Computed values

crystal, system, method, remark, result
Zr-O bond breaking by F⁻(aq) in ZrO₂ modeled as a Zr(OH)₂F-OZr(OH)₃ cluster, "extra explicit waters: 3, etchant: 1 M, path: new group binds to the metal first", PBE0-D3(BJ)/SMD//B3LYP-D4, "this method missed its lab check; includes the metal's uptake of water; the metal may hold too few waters; forms with a further bridge, which can be much lower, were left out", "Gibbs free energy of association of the separated reactants into the reactant complex at 25 °C -29.2 kJ mol⁻¹; G_rel of the Zr–F bond-forming, H-transfer transition state TS1 (25 °C, zero at separated reactants) -2.2 kJ mol⁻¹; G(intermediate) − G(separated reactants) at 25 °C (bond intact, new non-aqua ligand on the metal) -85.3 kJ mol⁻¹; ΔG‡(TS2) with respect to the separated reactants for Zr–O bond scission at 25 °C -34.5 kJ mol⁻¹; ΔG(separated reactants → product complex) at 25 °C -47.0 kJ mol⁻¹"
aqueous cleavage of the Si-O bond of SiF2-O in the ring SiF2O(SiH2O)2 (a cluster model of strained SiO2) by acid hydrolysis with H3O⁺, "extra explicit waters: 3, etchant: 1 M, mechanism: associative", ωB97M-V/SMD//B3LYP-D4, "this method missed its lab check; probably too high, as the hydronium must stay beside the bond", "Gibbs free energy of association of the separated reactants into the reactant complex at 25 °C 33.8 kJ mol⁻¹; relative Gibbs energy of intermediate 1 (adduct, 25 °C, separated reactants = 0) 68.3 kJ mol⁻¹; Gibbs free energy of TS2 (2 H transfers) relative to the separated reactants at 25 °C 78.6 kJ mol⁻¹; Gibbs free energy of the second intermediate (adduct) relative to the separated reactants at 25 °C 66.3 kJ mol⁻¹; ΔG(separated reactants → product complex) at 25 °C 34.8 kJ mol⁻¹"
aqueous cleavage of the Si-Si bond of Si(SiH3)(PH2)(OH)-SiH3 (a cluster model of silicon with phosphorus) by OH⁻, "extra explicit waters: 3, etchant: 1 M, mechanism: associative", r2SCAN-D4/SMD//B3LYP-D4, this method missed its lab check, "Gibbs free energy of association of the separated reactants into the reactant complex at 25 °C -23.2 kJ mol⁻¹; Gibbs free energy change at 25 °C from the separated reactants to transition state 1 (Si-O bond-forming step) 38.5 kJ mol⁻¹; relative Gibbs energy of intermediate 1 (adduct, 25 °C, separated reactants = 0) 3.8 kJ mol⁻¹; Gibbs free energy ΔG at 25 °C of the second transition state, in which the Si–Si bond breaks, referenced to infinitely separated reactants 25.4 kJ mol⁻¹; ΔG(IM2) relative to isolated reactants (bond cleaved, new group on central atom, T = 25 °C) -3.4 kJ mol⁻¹; G_rel of the 3rd TS (H transfer, T = 25 °C, zero at separated reactants) -7.7 kJ mol⁻¹"
Si-H oxidation of Si(OH)F₂-H by HO₂⁻(aq), "3 additional explicit water molecules, 1 M etchant, stepwise oxidation", PBE0-D3(BJ)/SMD//B3LYP-D4, this method missed its lab check, "Gibbs free energy of association of the separated reactants into the reactant complex at 25 °C -30.6 kJ mol⁻¹; free energy of the adduct intermediate relative to the isolated reactants at 25 °C -41.3 kJ mol⁻¹; ΔG(TS2) vs. separated reactants (O–H formation, Si–H and O–O scission, H transfer, 25 °C) 11.5 kJ mol⁻¹; ΔG(separated reactants → product complex) at 25 °C -484.6 kJ mol⁻¹"